Simulation summary

* β-Si3N4, Rh_i, M_tot = 0 μ_B at q = -1, M_tot = 1 μ_B at q = -2: HSE06 (remark: one charge is never the lowest (negative U)) transition level above valence band (-1/-2) 5.56 eV, transition level below conduction band (-1/-2) 0.21 eV
* polar orthorhombic HfO2 [Pca21, orthorhombic], Ru_i: DD-RSH-CAM (remark: a lower state may be missing; less sure for a partly filled d or f shell; a charge may not be stable; this method missed its lab check) transition level above valence band (+2/+1) 4.41 eV, transition level below conduction band (+2/+1) 2.69 eV, transition level above valence band (+1/0) 4.52 eV, transition level below conduction band (+1/0) 2.58 eV
* HfZrO4 [Cmmm], Ta on Zr's site: r2SCAN with HSE06 band edges (remark: spin-orbit coupling matters here, and is left out; less sure for a partly filled d or f shell; the host's gap may be too narrow; this method missed its lab check) transition level above valence band (+1/0) 4.44 eV, transition level below conduction band (+1/0) 0.85 eV
* monoclinic ZrO2 [P21/c, monoclinic], Cd_Zr: HSE06 (remark: the host's gap may be too narrow) transition level above valence band (0/-2) 1.29 eV, transition level below conduction band (0/-2) 3.98 eV
* O interstitial defect in a low-density amorphous InGaZnO4 network (5.53 g cm⁻³), at a site where it rests at charge 0 as a peroxide ion, with O bonded to Ga at 1.86 Å, and O bonded to Zn at 2.12 Å, Zn at 2.14 Å, In at 2.22 Å: HSE06 (remark: a learned potential made the glass; not checked against measurements, and a related check on crystals missed; one site in one model) transition level above valence band (0/-2) 1.95 eV
* cubic In2O3, V_In, In site with O coordination number 6 and average bond distance 2.18 Å, supercell moment 1 μB for charge -2, 0 μB for charge -3, metastable atomic arrangement for charge -2: DD-r2SCAN (remark: one charge is never the lowest (negative U)) transition level above valence band (-2/-3) 2.32 eV, transition level below conduction band (-2/-3) 1.20 eV
* ferroelectric LiNbO3 [R3c], interstitial Cu: DD-RSH-CAM (remark: a lower state may be missing; less sure for a partly filled d or f shell; an unsure finite-size correction; the carriers may be the host's own; a charge may not be stable; the guest may have taken a host atom's site; this method missed its lab check) transition level above valence band (+5/+4) 0.33 eV, transition level below conduction band (+5/+4) 5.97 eV
* hafnon (HfSiO4), F_i: DD-RSH-CAM (remark: a lower state may be missing; the guest may have taken a host atom's site; this method missed its lab check) transition level above valence band (+3/+2) 0.41 eV, transition level below conduction band (+3/+2) 8.45 eV
* Nb substitutional at the Mo site of freestanding single-layer 2H-MoTe2: dielectric-dependent range-separated hybrid r2SCAN (remark: depends on the cell's size; a charge is only barely stable; such values missed their lab check) transition level above valence band (+1/0) 0.07 eV, transition level below conduction band (+1/0) 1.84 eV, transition level relative to the vacuum level (+1/0) -5.33 eV
* alpha-quartz SiO2, Ir_i, net magnetization 2 μB (q = +1), 1 μB (q = 0), metastable geometry for q = +1: HSE06 transition level above valence band (+1/0) 4.02 eV, transition level below conduction band (+1/0) 3.80 eV
* diamond cubic Si [Fd-3m, cubic], Ga_Si–Pt_Si pair, M_tot = 0 μ_B at q = +1, M_tot = 1 μ_B at q = 0: DD-r2SCAN transition level above valence band (+1/0) 0.42 eV, transition level below conduction band (+1/0) 0.73 eV
* zinc blende SiGe, N_Si, ordered alloy, ground-state structure in each charge state: DD-r2SCAN (remark: not checked against measurements) transition level above valence band (+1/0) 0.41 eV, pressure coefficient of the transition level's height above the valence band (+1/0) 3 meV/GPa, pressure coefficient of the transition level's depth below the conduction band (+1/0) -19 meV/GPa
* 3C-SiC [F-43m], Y on C's site: r2SCAN with HSE06 band edges (remark: a charge may not be stable; less sure for a partly filled d or f shell; this method missed its lab check) transition level above valence band (+2/+1) 1.74 eV, transition level below conduction band (+2/+1) 0.48 eV, transition level above valence band (+1/0) 1.76 eV, transition level below conduction band (+1/0) 0.46 eV
* vanadium on W's site in free-standing monolayer WSe2 (2H) under 2% biaxial tension: dielectric-dependent range-separated hybrid r2SCAN (remark: depends on the cell's size; such values missed their lab check) transition level above valence band (+1/0) 0.17 eV, transition level below conduction band (+1/0) 2.12 eV, transition level relative to the vacuum level (+1/0) -5.67 eV
* sinoite (Si2ON2), Fe_i: DD-RSH-CAM (remark: a lower state may be missing; less sure for a partly filled d or f shell; a charge may not be stable; the host's gap may be too wide; this method missed its lab check) transition level above valence band (-2/-3) 8.07 eV, transition level below conduction band (-2/-3) 0.04 eV
* zinc-blende BP [F-43m], O on P's site: DD-RSH-CAM (remark: this method missed its lab check) transition level above valence band (+1/0) 0.77 eV, transition level below conduction band (+1/0) 1.19 eV, transition level above valence band (0/-1) 1.74 eV, transition level below conduction band (0/-1) 0.21 eV